Se5SnY5 (C2/m, monoclinic) / r2SCAN+rVV10 / width of the energy range where the principal components of Re ε differ in sign 0.00 eV / mean interband ε″ (800–2500 nm) 3.0
BaPtZn2 (R3m) / DFT (r2SCAN) / width of the energy range where the principal components of Re ε differ in sign 0.00 eV / mean interband ε″ (800–2500 nm) 31
NiRh2Y (R-3m, rhombohedral) / DFT (r2SCAN) / width of the energy range where the principal components of Re ε differ in sign 0.00 eV / mean interband ε″ (800–2500 nm) 66
Ti3C2Bi (P63/mmc) / DFT (r2SCAN) / width of the energy range where the principal components of Re ε differ in sign 0.00 eV / mean interband ε″ (800–2500 nm) 34